HSE06+D3(BJ) predicts that copper(II) hexafluorozirconate in P-3, #147 has a net spin moment of 0.12 μB per atom.
hybrid DFT (HSE06) predicts that Fe2Sb3 in R-3c, #167 ((0001) in-plane biaxial strain of -0.75%) has a net spin moment of 1.05 μB per atom.
hybrid DFT (HSE06) predicts that V2MnIr9 in P4/mmm, #123 (remark: not the ground state) has a net spin moment of 0.29 μB per atom.
DFT (PBEsol) predicts that Co2Rh4Ni5 in P-1 has a net spin moment of 0.69 μB per atom.
SOGGA gives HoSCl in Pmmn (at 8 GPa) a net spin moment of 1.33 μB per atom.
rMS-RPBEl predicts that LaMnIn5 in P4/mmm, #123 ((100) in-plane biaxial strain of -1%) has a net spin moment of 0.43 μB per atom.
DFT (r2SCAN) gives Fe3Ge in Pm-3m, #221 ((001) in-plane biaxial strain of +2%) a net spin moment of 1.96 μB per atom. As measured, unstrained Fe3Ge (cubic L1_2 (ε1), Pm-3m) has a saturation moment per atom of 1.65 μB (0 K).
OFR2 gives Fe2Co7 in P-31m, #162 a net spin moment of 1.87 μB per atom.
SCAN predicts that Mn2Co3Ge in P-3m1, #164 has a net spin moment of 1.50 μB per atom.
DFT (PBEsol) predicts that Mg2Cr2O7 in C2/m, #12 (magnetic configuration: parallel) has a net spin moment of 0.18 μB per atom.
hybrid DFT (HSE06) gives SrCoPdO6 in P-31m (+1% uniaxial strain along [0001]) (remark: doubtful) a net spin moment of 0.11 μB per atom.
LDA (VWN) predicts that CrMn2Co in Fm-3m, #225 (remark: doubtful) has a net spin moment of 1.23 μB per atom.